Computed values

Task: estimate the DFT-r2SCAN result for an As_P center (site 8 of 8) in gamma-manganese tetraphosphide (sublattice concentration 1/32).
Answer: energy of substitution 0.72 eV

Task: estimate the DFT-PBEsol result for half-Heusler AuHoPb.
Answer: a 6.785 Å, density 12.10 g/cm^3, nearest-neighbor distance averaged over all atoms 2.938 Å and separation of the closest pair of atoms 2.938 Å
When it is measured, a = 6.718 Å (MgAgAs type, X-ray powder diffraction).

Task: estimate the DFT-PBEsol result for a Ge_Si center in C2Nb4PSi (P-6m2) (sublattice concentration 1/4).
Answer: energy of substitution 0.06 eV

Q: What does DFT-PBEsol give for intermetallic Hf2TaRu (P4/mmm)?
A: The bulk modulus is 174 GPa.

Task: estimate the DFT-PBEsol result for a neutral O_i center in calcite-type ferric borate (R-3c) (40-site supercell).
Answer: largest host-atom relaxation distance 0.729 Å

Q: What does r2SCAN+SOC give for the (110) surface of Sc4AuSe3 (P2/c) (9.8 Å film)?
A: The work function is 3.27 eV.

Q: What does WC give for the (101) face of intermetallic Rh2Co3 (I4/mmm) (thickness t = 10.3 Å)?
A: The density of states within about 0.2 eV of the Fermi energy is 1.418 states/eV per atom, the spin polarisation near the Fermi level is -21.38 % and the max. atomic spin moment m_s is 1.911 Bohr magnetons.

Q: What does SevenNet-l3i5 (machine-learned potential) give for the (001) face of TiPdP (titanium palladium phosphide) (Pnma) (thickness t = 3.6 Å)?
A: The specific surface energy is 1.32 J m⁻².

Task: estimate the DFT-PBEsol result for the (110) face of MgZn3O4 (magnesium zinc oxide) (Cmcm) (thickness t = 11.0 Å).
Answer: CBM depth below vacuum 3.99 eV

Q: What does DFT-PBEsol give for a Bi_In center in body-centered tetragonal indium (sublattice concentration 1/32)?
A: The density of states within about 0.4 eV of the Fermi energy is 0.412 states/eV per atom.

Task: estimate the r2SCAN+rVV10 result for a neutral Si_C center (site 3 of 3) in SiC (silicon carbide) (Imm2) (30-site supercell).
Answer: density of states within about 0.4 eV of the Fermi energy 0.128 states/eV per atom

Q: What does DFT-r2SCAN give for BaSrAu2P2 (barium strontium gold phosphide) (I-4m2)?
A: The V/N is 24.5 A^3/atom.